{"formula": "Co5PbGe", "sg": "P4/mmm", "xc": "DFT (LDA)", "density of states within about 0.2 eV of the Fermi energy [states/eV per atom]": 1.700, "spin polarization near the Fermi level [%]": -63.56, "largest atomic spin magnetic moment [Bohr magnetons]": 1.320}
{"formula": "Fe5GaTi4", "sg": "P4/mmm", "xc": "DFT (r2SCAN)", "density of states within about 0.2 eV of the Fermi energy [states/eV per atom]": 0.294}
{"formula": "Ge2Hf2Ti", "sg": "P4/mbm", "xc": "optB88-vdW", "density of states within about 0.2 eV of the Fermi energy [states/eV per atom]": 0.876}
{"formula": "Ca2Cu3AlGe4", "sg": "P-4m2", "xc": "LAK", "density of states within about 0.2 eV of the Fermi energy [states/eV per atom]": 0.244}
{"formula": "CoHfMnPt", "sg": "Pmmm", "case": "under biaxial strain of -0.5% in the (001) plane", "xc": "DFT (PBEsol)", "density of states within about 0.2 eV of the Fermi energy [states/eV per atom]": 0.608, "mean carrier speed at the Fermi energy [10⁵ m/s]": 3.709, "spin polarization near the Fermi level [%]": -65.69, "largest atomic spin magnetic moment [Bohr magnetons]": 3.128, "energy difference ΔE with respect to the unstrained lattice [meV atom⁻¹]": 0.620, "direction-averaged in-plane stress σ_ip (positive for tension) [GPa]": -1.474}
{"formula": "Al3CoNi2", "sg": "P-3m1", "xc": "AM05", "density of states within about 0.2 eV of the Fermi energy [states/eV per atom]": 0.645}
{"formula": "Mn3Si", "sg": "Fm-3m", "case": "uniaxial strain ε = -1% along [111]", "xc": "DFT (PBEsol)", "remark": "doubtful", "density of states within about 0.2 eV of the Fermi energy [states/eV per atom]": 0.997, "mean carrier speed at the Fermi energy [10⁵ m/s]": 1.800, "spin polarization near the Fermi level [%]": 71.82, "largest atomic spin magnetic moment [Bohr magnetons]": 2.207, "MAE (positive for easy axis) [meV atom⁻¹]": 0.002, "magneto-crystalline anisotropy energy (MAE) per volume (positive values favour an easy axis) [MJ/m³]": 0.037, "experiment": "unstrained Mn3Si (D0_3, Fm-3m): ordered moment = 1.72 μB (for Mn, 4.2 K, C site)"}
{"formula": "MoNi7", "sg": "Fm-3m", "xc": "DFT (PBEsol)", "density of states within about 0.2 eV of the Fermi energy [states/eV per atom]": 1.294, "spin polarization near the Fermi level [%]": -25.78, "largest atomic spin magnetic moment [Bohr magnetons]": 0.661}
{"formula": "BInP2", "sg": "P3m1", "xc": "DFT (PBEsol)", "density of states within about 0.2 eV of the Fermi energy [states/eV per atom]": 0.170}
{"formula": "CrPt7", "sg": "I4/mmm", "case": "uniaxial strain ε = +3% along [001]", "xc": "DFT (PBEsol)", "density of states within about 0.2 eV of the Fermi energy [states/eV per atom]": 1.388, "spin polarization near the Fermi level [%]": 32.40, "largest atomic spin magnetic moment [Bohr magnetons]": 2.449, "stress along the uniaxial loading direction (positive for tension) [GPa]": 6.618}
{"formula": "CuAuSn", "sg": "I4/mmm", "xc": "v2-sregTM", "density of states within about 0.2 eV of the Fermi energy [states/eV per atom]": 0.298}
{"formula": "Tl2Cu2SnSe4", "sg": "C2/m", "xc": "DFT (PBEsol)", "density of states within about 0.2 eV of the Fermi energy [states/eV per atom]": 0.294}